First-principles data

With transition-state theory on HSE06//r²SCAN+rVV10 with r²SCAN+rVV10's prefactor, we obtain for Cu/GaN(10-10) (single adatom, bare surface) (remark: the same calculation in r2SCAN+rVV10 missed its lab check on barriers) a k_hop,2 per path, second-easiest direction (T = 25 °C) of 3.4e-06 s⁻¹, a k_hop,2 per path, second-easiest direction (T = 100 °C) of 0.018 s⁻¹, a k_hop,2 per path, second-easiest direction (T = 250 °C) of 340 s⁻¹ and a k_hop,2 per path, second-easiest direction (T = 400 °C) of 78000 s⁻¹.